Simulation summary

Experimentally, WO2 (MoO2 type, monoclinic, P21/c) at ambient pressure has a density of 10.82 g/cm³ (X-ray).
Task: estimate the r²SCAN result for WO2 (space group #225) (under an applied pressure of 5 GPa).
Answer: lattice constant a 4.894 angstrom, mass density 12.23 g cm⁻³, nearest-neighbor distance averaged over all atoms 2.119 angstrom, shortest O–neighbor distance in the first coordination shell 2.119 angstrom, maximum first-shell O–neighbour separation r_max 2.119 angstrom and relative volume change -1.478 %